First-principles data

underdense amorphous InGaZnO₄ of density 5.53 g/cm³, O atom (of a hydroxyl; neighbours In at 2.06 Å (which has 5 O), In at 2.10 Å (6 O); H at 0.988 Å; 0.99 Å from the defect) at interstitial H (charge +1; as a hydroxyl; nearest metals In at 2.6 Å, In at 2.6 Å, Ga at 2.8 Å, Zn at 3.1 Å and In at 3.1 Å) by r2SCAN (remark: not checked against measurements; a learned potential made the glass; includes a lasting rearrangement of the glass; without the cell's charged background, about 0.2 eV higher per unit of positive charge; with the core hole its sign may differ) → initial-state O 1s binding-energy shift (relative to its element's mean in the defect-free film) 0.58 eV, initial-state O 1s binding-energy shift (relative to the same atom without the defect) 0.26 eV
amorphous SiO2 with 4.1 OH per nm², reaction [C6H4N3]* + Hf(NMe2)4 → NMe2* + [C6H4N3]Hf(NMe2)3 (Hf(NMe2)4 = tetrakis(dimethylamido)hafnium) at a full inhibitor layer of benzotriazole (bound by benzotriazole + OH* → C6H4N3* + H2O; 2.1 per nm²), less one molecule per cell,, 1.45 nm² cell, gas at 10 Pa by transition-state theory on HSE06-D3(BJ)//r2SCAN+rVV10 (remark: not checked against measurements; an unconfirmed saddle; one patch of a glass that a learned potential made; the reference layer relaxed to a lower form; the slab has a lower form; with estimated vibrations) → log10 of the net rate per site in s⁻¹, ignoring competing reactions (150 °C) 2.7, log10 of the net rate per site in s⁻¹, ignoring competing reactions (250 °C) 1.4, log10 of the net rate per site in s⁻¹, ignoring competing reactions (350 °C) 0.6
amorphous Al₂O₃ between (001)-oriented TaN electrodes, interface index 1 by HSE06 (remark: one small model of the interface; this method failed its lab check on electron barriers) → hole barrier from the Fermi level to the oxide's VBM 4.77 eV
adsorbate-free Cu(111) surface, ordered monolayer of the sulfonic acid C18H38O3S (R-SO3H → RSO3* + ½ H2, R = octadecyl), molecular coverage 4.55 nm⁻², 1 per periodic cell by r2SCAN+rVV10 on rev-vdW-DF2 geometries (remark: not checked against measurements) → reaction energy per molecule (from the uncoated surface and the gas, negative if favourable) -2.76 eV, work function of the uncoated surface 4.96 eV